Calculated properties

Si, Zn_{Si}-Fe_{i}, charge 0, spin 2, about Cs symmetry, nucleus: Si with 3 Si at 2.35 to 2.39 Å, 1 Zn at 2.47 Å and 1 Fe at 2.56 Å, 2.56 Å from the atom with the most spin, mean of 2 alike by HSE06 (remark: the isotropic part lacks core polarization) => ²⁹Si isotropic hf coupling (A_xx + A_yy + A_zz)/3 -15.7 MHz, anisotropic HF interaction constant b for ²⁹Si (defined by A∥ = a + 2b) -3.88 MHz
4H-SiC, O_{C}-F_{i}, 4H polytype, charge 0, spin 1/2, on the quasi-cubic site of C, about Cs symmetry, nucleus: Si with 4 C at 1.89 to 1.90 Å, 3.3 Å from the atom with the most spin by r2SCAN on HSE06 geometries (remark: the isotropic part lacks core polarization) => ²⁹Si isotropic hf coupling (A_xx + A_yy + A_zz)/3 -90.9 MHz, anisotropic HF interaction constant b for ²⁹Si (defined by A∥ = a + 2b) -2.19 MHz